| Compound | Symmetry | System | expt. | Method | Remark | Result |
|---|---|---|---|---|---|---|
| BiSb3Se3Te3 | - | neutral Se_Sb (next to 3 Se) in a sheet, 20-atom cell, from the pure elements | - | DFT-PBEsol | - | formation energy E_f 1.15 eV |
| TaNbRu2 | P4/mmm | (110) surface, 10.7 Å film | - | DFT-r2SCAN | - | E_surf 2.53 J m-2 |
| Al5PAs2Sb2 | P1 | Ge substituting for As (site 1 of 2), 1 in 6 | - | DFT-PBE | doubtful | substitutional energy 1.50 eV |
| dihafnium sulfide (Hf2S) | P63/mmc, hexagonal | - | - | optB88-vdW | - | density of states within about 0.4 eV of the Fermi energy 0.425 states/eV per atom |
| Sr4MoWCr2O12 | I4/mmm, tetragonal | - | - | PET-OMat-S (machine-learned potential) | not the ground state | Voigt–Reuss–Hill shear modulus 86.11 GPa; aggregate Young's modulus Y (VRH) 216.8 GPa; maximum zone-centre vibrational frequency of the computational cell 888.3 cm^-1; polycrystalline Poisson's ratio ν (Hill average) 0.259; polycrystalline longitudinal sound velocity 6.650 km s⁻¹; shear sound speed (polycrystalline) 3.793 km s⁻¹ |
| rock-salt ZnO | Fm-3m | (001) surface, 6.5 Å film | bulk ZnO (P63mc): band gap = 3.2 eV (300 K) | PBEsol+D3 | - | theoretical minimum vertical band gap 2.607 eV |
| PbMgO2 | P4/nmm | (100) surface, 9.6 Å film | - | DFT-HSE06 | - | ionization energy 5.66 eV |
| Cu3In2AlO6(100) | C2/m, monoclinic | 10.1 Å film | - | r2SCAN+rVV10 | - | ionization energy 4.99 eV |
| WMo2 | Fmmm | - | - | DFT-r2SCAN | - | density of states within about 0.2 eV of the Fermi energy 0.512 states/eV per atom; ⟨vF⟩ 7.774 10⁵ m/s |
| Cd4As2S(11-20) | P3m1, trigonal | 11.1 Å film | - | DFT-PBEsol | - | ionization energy 4.96 eV |
| Zn4Te3Se | P-43m, cubic | - | - | DFT-PBEsol | - | formation energy -0.45 eV per atom |
| Ni2GeSi | P21/m, monoclinic | - | - | DFT-PBE | - | lattice parameter along the a axis 5.296 Å; unit-cell edge length b 3.398 Å; c 5.769 Å; crystallographic density Dx 6.976 g/cc; average distance from each atom to its closest neighbor 2.318 Å; conventional unit-cell parameter β 90.08 degrees |
| PbSn | Pmma, orthorhombic | - | - | DFT-PBEsol | - | lattice parameter along the a axis 4.749 Å; unit-cell edge length b 4.770 Å; c 6.718 Å; crystallographic density Dx 7.112 g/cc; average distance from each atom to its closest neighbor 2.887 Å; shortest interatomic distance 2.861 Å |
| rutile SnO2 | P42/mnm | neutral Sn vacancy, 24-atom cell, Sn-rich | - | r2SCAN+rVV10 | doubtful: it includes the strain energy of another functional's geometry | formation energy E_f 13.66 eV |
| In3PAsSb(100) | Imm2, orthorhombic | 8.6 Å film | - | DFT (LDA) | - | theoretical energy gap 0.60 eV |
| Ta2WSi6(001) | C222, orthorhombic | 13.1 Å film | - | DFT-PBE | doubtful: it includes the strain energy of another functional's geometry | E_surf 2.17 J m-2 |
| ZnSiH6 | Imma, orthorhombic | neutral Va_Si, 32-atom cell, from the pure elements | - | DFT-PBE | - | formation energy E_f -0.20 eV |
| body-centered cubic elemental potassium | - | substitutional Rb, on 1 of 32 sublattice sites | - | DFT-PBE | - | lattice parameter along the a axis 5.289 Å; ⟨d⟩ from the doped site to its 8 NNs 4.635 Å; relative change in mean atomic volume 0.590 % |
| W3MoTe4Se4 | Pm, monoclinic | - | - | DFT-r2SCAN | - | theoretical energy gap 0.00 eV |
| CaGe | - | (001) film, about 8 Å thick, with Gd for the outermost Ca | - | DFT (LDA) | - | work function Φ 3.40 eV |
| Ga2PSb | R3m, rhombohedral | S_P (site 1 of 2), 25% S | - | vdW-DF | doubtful | total spin magnetic moment of the cell 0.100 μB; largest local magnetic moment (spin contribution) 0.048 μB |
| Sn2GeSiO8 | Pmmm, orthorhombic | neutral Va_O (next to 1 Si), 24-atom cell, from the pure elements | - | DFT-PBE | - | formation energy E_f 3.09 eV |
| W2MoSi6(100) | Fmmm, orthorhombic | 9.1 Å film | - | WC | - | density of states within about 0.2 eV of the Fermi energy 0.479 states/eV per atom |
| nevskite (bismuth monoselenide) | P-3m1, trigonal | Pb_Bi (site 2 of 3), 1 in 18 | - | PBE+D3(BJ) | - | substitutional energy -0.27 eV |